First-principles data

- Bi3 O6 Sr1 (R3̄): r2SCAN meta-GGA formation energy from the elements -1.53 eV/atom
- RbSn (I41/acd): r2SCAN meta-GGA formation energy from the elements -0.37 eV/atom
- Cr1 K1 O2 (R3̄m): r2SCAN+U formation energy from the elements -2.13 eV/atom
- La4Bi2O (I4/mmm): r2SCAN+rVV10 formation energy from the elements -1.61 eV/atom
- CrMnB3 (Cmcm): r2SCAN meta-GGA formation energy from the elements -0.32 eV/atom
- C3 Cr2 V2 (C2/m): r2SCAN meta-GGA formation energy from the elements -0.31 eV/atom
- MnIn2F6 (Imma): r2SCAN+U formation energy from the elements -2.62 eV/atom
- Nb1 Ni2 Sc1 Sn2 (R3m): r2SCAN+rVV10 formation energy from the elements -0.59 eV/atom
- Cd2 Hg1 S3 (Fdd2): r2SCANh formation energy from the elements -0.64 eV/atom
- La3Nb8O24 (C2/m): r2SCAN meta-GGA formation energy from the elements -3.15 eV/atom
- Cr1 Na1 Se2 (R3̄m): r2SCAN meta-GGA formation energy from the elements -1.10 eV/atom
- TaV4Tc3 (Im-3m): r2SCAN meta-GGA formation energy from the elements -0.35 eV/atom